First-principles data

hafnium diantimonide in I4/mcm by r²SCAN => energy of formation -0.46 eV/atom
CuLi2As in P-3m1, V_{Li}[0] (site 2 of 2), 32 atoms per supercell, pure elements as reference by r²SCAN => defect formation energy 0.81 eV